DFT results

Q: What does rVV10 give for Au2Br3Cl (Pm)?
A: The bulk modulus is 22 GPa.

Q: What does DFT (PBEsol) give for Co2Sn2Ge (P-3m1)?
A: The bulk modulus is 128 GPa.

Q: What does PET-MAD-S 1.6 (machine-learned potential) give for Fr2Na3I2Cl3 (Cm)?
A: The bulk modulus is 15 GPa.

Task: estimate the DFT (PBEsol) result for Ta4NbW5 (P4/mmm).
Answer: bulk modulus 261 GPa

Q: What does DFT (PBEsol) give for Ti7NbC4 (R3m)?
A: The bulk modulus is 148 GPa.

Q: What does MACE-MPA-0 (machine-learned potential) give for Sc2In2O (R-3m)?
A: The bulk modulus is 75 GPa.

Q: What does SevenNet-l3i5 (machine-learned potential) give for Al2BiSbO8 (Immm)?
A: The bulk modulus is 178 GPa.

Task: estimate the PET-OMat-S+D3(BJ) (machine-learned potential) result for CaAgSCl (R-3m).
Answer: bulk modulus 33 GPa

Q: What does DFT-LDA give for MoGeO2 (C2/m)?
A: The bulk modulus is 171 GPa.

Q: What does PET-OMat-S (machine-learned potential) give for RuCoGa2 (P4/mmm)?
A: The bulk modulus is 182 GPa.

Task: estimate the DFT (PBEsol) result for fluorite calcium fluoride.
Answer: bulk modulus 88 GPa
Measurements on CaF2 (Fm-3m) find a bulk modulus of 84.5 GPa (fluorite, 298 K, adiabatic, from single-crystal elastic constants, pulse ultrasonic).

Q: What does DFT (PBEsol) give for Hg5Se3Te2 (R3m)?
A: The bulk modulus is 47 GPa.

Task: estimate the rVV10 result for SnZr3SeTe7 (Pm).
Answer: bulk modulus 29 GPa

Task: estimate the DFT (PBEsol) result for Na3Br2Cl (Cmcm).
Answer: bulk modulus 23 GPa

Task: estimate the MACE-MPA-0 (machine-learned potential) result for sodium metaborate (I-42d).
Answer: bulk modulus 153 GPa

Task: estimate the HSE06 hybrid DFT result for Pd2Cu3In3 (P-62m).
Answer: bulk modulus 107 GPa